Simulation summary

| crystal | space group | case | functional | remark | result |
|---|---|---|---|---|---|
| single Sc atom on suspended monolayer h-BN with a six-atom nanopore (one ring missing) | - | - | RPBE on r2SCAN+rVV10 geometries | the same calculation in r2SCAN+rVV10 missed its lab check | maximum binding energy over all sites, relative to the free atom (positive = bound) 6.70 eV; energy of the most strongly bound site measured from the adatom state on the pristine sheet -6.77 eV |
| one Sc atom on free-standing pristine monolayer 1T-ZrS2 | - | - | HSE06+rVV10 on r2SCAN+rVV10 geometries | the same calculation in r2SCAN+rVV10 missed its lab check; may not be converged | maximum binding energy over all sites, relative to the free atom (positive = bound) 4.34 eV; transition-state energy for penetration relative to the free atom -1.56 eV |
| one Ni atom on substrate-free monolayer 1H-TaS₂ with one vacant Ta site | - | - | rev-vdW-DF2 | the same calculation in r2SCAN+rVV10 missed its lab check | maximum binding energy over all sites, relative to the free atom (positive = bound) 7.43 eV; transition-state energy for penetration relative to the free atom -7.16 eV; E_f at the lowest-energy site (μ_Ni = bulk Ni) -2.55 eV; energy change on moving one Ni atom from the bulk to the transition state for crossing the sheet -2.28 eV; energy of the most strongly bound site measured from the adatom state on the pristine sheet -3.13 eV; energy difference between the penetration transition state and an adatom on the pristine sheet, positive if the transition state is higher -2.85 eV |
| single Pd atom on suspended monolayer h-BN with a six-atom nanopore (one ring missing) | - | - | HSE06+rVV10 on r2SCAN+rVV10 geometries | the same calculation in r2SCAN+rVV10 missed its lab check | maximum binding energy over all sites, relative to the free atom (positive = bound) 5.29 eV; energy of the most strongly bound site measured from the adatom state on the pristine sheet -4.30 eV |
| Mo single atom on pristine InSe monolayer, free-standing | - | - | HSE06+rVV10 on r2SCAN+rVV10 geometries | the same calculation in r2SCAN+rVV10 missed its lab check | maximum binding energy over all sites, relative to the free atom (positive = bound) 2.63 eV |
| one Co atom on free-standing graphene with a single C vacancy | - | - | r2SCAN+rVV10 | this method missed its lab check | maximum binding energy over all sites, relative to the free atom (positive = bound) 7.18 eV; transition-state energy for penetration relative to the free atom -4.40 eV; E_f at the lowest-energy site (μ_Co = bulk Co) -2.28 eV; energy change on moving one Co atom from the bulk to the transition state for crossing the sheet 0.50 eV; energy of the most strongly bound site measured from the adatom state on the pristine sheet -6.35 eV; energy difference between the penetration transition state and an adatom on the pristine sheet, positive if the transition state is higher -3.57 eV |
| single Co atom on freestanding 1T-HfSe₂ monolayer with one Se vacancy in the top Se layer | - | - | rev-vdW-DF2 on r2SCAN+rVV10 geometries | the same calculation in r2SCAN+rVV10 missed its lab check | maximum binding energy over all sites, relative to the free atom (positive = bound) 4.65 eV; transition-state energy for penetration relative to the free atom -3.11 eV; energy of the most strongly bound site measured from the adatom state on the pristine sheet -1.02 eV; energy difference between the penetration transition state and an adatom on the pristine sheet, positive if the transition state is higher 0.52 eV |
| cubic Al | Fm3̄m, no. 225 | substitutional Ru-Ru pair on Al sites, 108 atoms in the defect-free supercell | RPBE on rescaled r2SCAN geometries | the same calculation in r2SCAN missed its lab check on indium's pairs in Cu and Ag; takes r2SCAN's k-mesh correction, which is too large for this functional; the interaction reaches far, so further shells and periodic images may matter; may not be converged with the k-mesh | E_b of the most stable configuration found (E_b > 0 for attraction) 0.203 eV |
| single Cr atom on suspended graphene with a hexavacancy (one C6 ring missing) whose 6 rim atoms are each saturated with one F | - | - | r2SCAN+rVV10 | this method missed its lab check; a lower state that displaces an atom of the sheet isn't counted | maximum binding energy over all sites, relative to the free atom (positive = bound) 0.49 eV; E_f at the lowest-energy site (μ_Cr = bulk Cr) 3.25 eV; energy of the most strongly bound site measured from the adatom state on the pristine sheet -0.08 eV |
| cubic Ir | Fm3̄m, no. 225 | pair of substitutional aluminum (replacing iridium) and interstitial nitrogen atoms, 108-site supercell, pair separation 4.22 Å, 1 common host neighbor, N coordinated by 4 Ir | PBEsol on rescaled r2SCAN geometries | not checked against measurements; the interaction reaches far, so further shells and periodic images may matter | binding energy (positive for attraction) 0.086 eV |
| cubic Cu | Fm3̄m, no. 225 | B_i–P_Cu defect pair, 108-site supercell, pair distance 1.86 Å, no shared host neighbors, B coordinated to 5 Cu | PBEsol on rescaled r2SCAN geometries | not checked against measurements; the lone B has another site of nearly the same energy | binding energy (positive for attraction) 0.403 eV |
| one Rh atom on free-standing pristine monolayer h-BN, at 6% biaxial tension | - | - | RPBE on r2SCAN+rVV10 geometries | the same calculation in r2SCAN+rVV10 missed its lab check | maximum binding energy over all sites, relative to the free atom (positive = bound) 1.06 eV; transition-state energy for penetration relative to the free atom 2.90 eV |
| isolated Sb adatom on free-standing graphene containing a Stone-Wales defect | - | - | rev-vdW-DF2 on r2SCAN+rVV10 geometries | the same calculation in r2SCAN+rVV10 missed its lab check | maximum binding energy over all sites, relative to the free atom (positive = bound) 0.58 eV; transition-state energy for penetration relative to the free atom 5.88 eV; energy of the most strongly bound site measured from the adatom state on the pristine sheet -0.40 eV; energy difference between the penetration transition state and an adatom on the pristine sheet, positive if the transition state is higher 6.06 eV |
| single Al atom on freestanding 1T-PtSe₂ monolayer with one Se vacancy in the top Se layer | - | - | r2SCAN+rVV10 | this method missed its lab check; may not be converged | maximum binding energy over all sites, relative to the free atom (positive = bound) 4.81 eV; transition-state energy for penetration relative to the free atom -2.18 eV; E_f at the lowest-energy site (μ_Al = bulk Al) -1.07 eV; energy change on moving one Al atom from the bulk to the transition state for crossing the sheet 1.55 eV; energy of the most strongly bound site measured from the adatom state on the pristine sheet -2.88 eV; energy difference between the penetration transition state and an adatom on the pristine sheet, positive if the transition state is higher -0.25 eV |
| isolated W atom on substrate-free 1H-WS₂ single layer with two side-by-side through-thickness S divacancies | - | - | HSE06+rVV10 on r2SCAN+rVV10 geometries | the same calculation in r2SCAN+rVV10 missed its lab check | maximum binding energy over all sites, relative to the free atom (positive = bound) 5.89 eV; transition-state energy for penetration relative to the free atom -3.85 eV; energy of the most strongly bound site measured from the adatom state on the pristine sheet -4.54 eV; energy difference between the penetration transition state and an adatom on the pristine sheet, positive if the transition state is higher -2.49 eV |
| one Cu atom on free-standing monolayer 1H-MoTe2 with two Te vacancies, one in each face and as close as they can be | - | - | HSE06+rVV10 on r2SCAN+rVV10 geometries | the same calculation in r2SCAN+rVV10 missed its lab check | maximum binding energy over all sites, relative to the free atom (positive = bound) 2.99 eV; transition-state energy for penetration relative to the free atom -2.13 eV; energy of the most strongly bound site measured from the adatom state on the pristine sheet -1.49 eV; energy difference between the penetration transition state and an adatom on the pristine sheet, positive if the transition state is higher -0.64 eV |